According to r²SCAN, Ni3Pd5Ag (space group #107) has a volume per atom of 13.8 Å3/atom. According to r²SCAN, ZnGa2SnN4 (space group Pc) has a volume per atom of 12.4 Å3/atom. According to r²SCAN, AlHfVO6 (space group C2) has a volume per atom of 11.4 Å3/atom. At the r²SCAN level, Fe4Ga2O9 (space group #165) shows a volume per atom of 9.9 Å3/atom. According to HSEsol, Pd2TiO4 (space group #10) has a volume per atom of 11.1 Å3/atom. At the r²SCAN level, ZrNbFe3Ga (space group #164) shows a volume per atom of 14.5 Å3/atom. At the r²SCAN+rVV10 level, VSb2Se6 (space group #162) shows a volume per atom of 25.1 Å3/atom. At the r²SCAN level, Sr4TaP (space group #216) shows a volume per atom of 35.3 Å3/atom.